Calculated properties

## amorphous Ga-Zn oxide (Ga:Zn = 5:1), O atom (bonded to 2 Ga and 1 Zn; 2.70 Å from the defect) at interstitial H (charge +1; as a hydroxyl; nearest metals Ga at 2.3 Å, Ga at 2.8 Å, Ga at 2.9 Å, Zn at 2.9 Å and Ga at 3.1 Å)
r2SCAN results
remark: not checked against measurements; a learned potential made the glass; without the cell's charged background, about 0.2 eV higher per unit of positive charge; with the core hole its sign may differ
initial-state O 1s core-level shift (CLS) from the mean O binding energy in the defect-free film: -0.20 eV
initial-state contribution to the O 1s binding energy shift, referenced to the same atom with no defect present: 0.10 eV

## bare (111)-oriented copper surface, O atom (in H3OSi; bonded to H and Si) of reacted SiH3(OH) (split into H3OSi (on Cu) and H (on Cu)), coverage = 1.14/nm2
PBEsol ΔSCF on r²SCAN+rVV10 geometries results
remark: not checked against measurements; other products may be lower
O 1s BE shift (adsorbate-free surface WF added, ref. O bound to H and Si in SiH$_3$(OH) gas): -2.70 eV

## amorphous In$_2$O$_3$ (a-In$_2$O$_3$), O atom (bonded to 4 In at 2.13 to 2.29 Å) (the higher in coupling of 2 such), quenched sample no. 7, free of defects
r2SCAN results
remark: such values missed their lab check; a learned potential made the glass; the sign means little, as η is near 1
C_Q(¹⁷O): 2.02 MHz
quadrupolar asymmetry parameter η$_Q$: 0.97

## an As dangling bond (backed by one Al, one Ga and one In) with added S near the interface of Al2O3 on As-terminated In0.5Ga0.5As(001), 0.8 Å into the In0.5Ga0.5As from interface 2, the lower As-terminated (001) face of In0.5Ga0.5As against Al2O3
HISS results
remark: one site in one model; shallow levels aren't counted; a lower structure may be missing; the passivant also bonds to other atoms; a nearby site is lower; a lower state of another sort isn't counted
stable charge state at the VBM of In$_{0.5}$Ga$_{0.5}$As: 0.00 e
thermodynamically stable charge state at E$_F$ = E$_{CBM}$ in In$_{0.5}$Ga$_{0.5}$As: -1 e

## aqueous oxidation of the Si-H bond of Si(CH3)3-H (a cluster model of hydrogen-rich SiC or SiCO) by HO2⁻, 3 additional explicit water molecules, 1 M etchant, single-step oxidation, alternative to the lowest pathway found
ωB97M-V/SMD//B3LYP-D4 results
remark: this method missed its lab check
activation free energy at 25 °C (largest rise from the reactants or any earlier minimum): 112.8 kJ/mol

## GaN(0001) surface with 3/4 ML NH$_2$ and 1/4 ML NH$_3$ atop the surface Ga atoms, etch step *Ga + *NH2 + HF(g) + NH3(g) → *Ga-F + NH3(g) + NH3(g) (HF turning NH2 into NH3, with NH3 as the proton's relay), A = 1.05 nm² per surface cell
ωB97M-V//r²SCAN+rVV10 results
remark: not checked against measurements; the polar slab has an unscreened field
total adsorption energy of both molecules before reaction, negative if bound: -0.99 eV
energy of the separated products relative to the separated reactants: -1.24 eV
energy of the separated products relative to the separated reactants, at the most favourable site found: -1.24 eV
energy of the adsorbed product state with respect to the separated reactants: -0.41 eV

## a shorted capacitor of polar (Pca21) Hf0.5Zr0.5O2 (001) between Mo(110) electrodes, 8 cation planes thick, ordered alloy, bcc Mo strained to fit the film, abrupt single-domain model, polarization counted from cubic fluorite, with Sc in place of all the outermost cations and 1/2 O removed for each outermost cation at its top interface, polarized toward the top interface
LDA on r²SCAN+rVV10 geometries results
remark: not checked against measurements; the film became distorted at an interface
n-type Schottky barrier shift at the top interface with respect to the stoichiometric case: -0.62 eV

## monoclinic HfO2 [P21/c], W on Hf's site next to interstitial H, charge 0, C1 symmetry, local vibrational mode: the 3rd highest of 3, a bend or wag of H across its bond to W
r2SCAN results
kinetic energy distribution (KED) fraction for the H atom in the defect: 0.94

## Ag monomer on W(100)
r²SCAN+rVV10 results
remark: the slab's magnetism may be an artefact
shortest distance to an W atom at the most stable adsorption site: 2.85 Å
z$_{ad}$ − z$_{top}$(clean) at the lowest-energy site: 1.80 Å
atoms-in-molecules (AIM) charge at the lowest-energy site: -0.36 e
adatom local spin magnetic moment, magnitude, by Hirshfeld analysis at the energetically most favorable site: 0.00 μ_B

## bare GaAs(110) surface, surface Ga atom (bonded to 2 As, and to F of the adsorbate; 0.3 Å below the adsorbate-free surface's top heavy atom) beside reacted NF3 (split into FN (on As and Ga) and 2 × F (on Ga)), coverage = 0.74/nm2
r²SCAN ΔSCF on r²SCAN+rVV10 geometries results
remark: its lab check passed, but had no case like this; its calibration, in a metal, may not carry over; other products may be lower
Ga 2p3/2 core ionization energy (relative to the vacuum level of the surface with no adsorbate, calibrated using one experimental peak): 1122.20 eV

## Gd,Ti-codoped polar orthorhombic (Pca2_1) Hf$_{0.5}$Zr$_{0.5}$O$_2$ with Gd on 6.25% and Ti on 3.12% of the cation sites and compensating vacancies on 1.56% of the O sites, no applied stress, random alloy modelled by one Zr$_{15}$Hf$_{14}$Gd$_2$TiO$_{63}$ SQS, single-domain, axis convention: 1 the longest axis, 3 parallel to P on the fluorite-referenced branch
LDA results
remark: not checked against measurements
C44: 80 GPa
C55: 81 GPa
C66: 118 GPa

## low-density a-InGaZnO$_4$ (ρ = 5.24 g/cm³), Ga atom (neighbours O at 1.79, 1.82 and 1.85 Å; H at 1.84 Å; nearest metal Ga at 3.29 Å; 1.83 Å from the defect) at an O vacancy holding one H (charge 0; as H on metal; the missing O was bonded to 2 Ga and 1 Zn; nearest metals Ga at 1.8 Å, Ga at 1.8 Å, In at 3.0 Å, Zn at 3.1 Å and Zn at 4.0 Å)
r2SCAN results
remark: a learned potential made the glass; this form is never the stable one in HSE06
integrated s spin density within the atom's PAW sphere: 0.000 electrons
p-electron spin moment of the atom within its PAW sphere: 0.006 electrons
d component of the site-projected spin magnetisation (PAW sphere): 0.000 electrons

## amorphous Al$_2$O$_3$ with an amorphous ZrO$_2$ overlayer, Zr atom (bonded to 6 O at 2.10 to 2.22 Å; 2.2 Å from the defect's centre; 2.6 Å into the amorphous ZrO2 from the interface) at an O vacancy (charge 0; 1.9 Å into the amorphous ZrO2 from the interface) in a stack
r²SCAN ΔSCF on HSE06 geometries results
remark: atoms' shifts narrowly missed their lab check; one small model of the interface
Zr 3d XPS peak shift toward higher binding energy from the average position inside the amorphous ZrO$_2$ before the defect is introduced: -0.87 eV

## (110)-oriented rutile TiO$_2$ with a bare surface, reaction Ti* + 4 CH3SH(g) → Ti vacancy holding 4 H + Ti(SCH3)4(g) at a top Ti atom (originally bonded to 5 O), A = 1.15 nm² per surface cell
RPBE//r²SCAN+rVV10 results
remark: r2SCAN+rVV10 missed its lab check on which materials etch; sensitive to the slab's thickness
overall reaction energy per removed atom: 1.16 eV

## gas-phase ion-pair formation e⁻ + GeEt4 → GeEt3⁺ + C2H5⁻ + e⁻
CCSD(T)//ωB97X-D3(BJ) results
remark: not checked against measurements
thermodynamic threshold energy at 0 K: 9.68 eV

## amorphous In-Ga-Zn-O (In:Ga:Zn = 2:3:1), In atom (bonded to 5 O; 3.65 Å from the defect) at an O vacancy (charge +2; the missing O was bonded to 2 In and 2 Ga; nearest metals Ga at 2.1 Å, In at 2.3 Å, Ga at 2.4 Å, In at 2.7 Å and Ga at 3.3 Å)
LAK on r²SCAN geometries results
remark: such values missed their lab check, which had only other elements; a learned potential made the glass
¹¹⁵In nuclear quadrupole coupling constant (C_Q): 259 MHz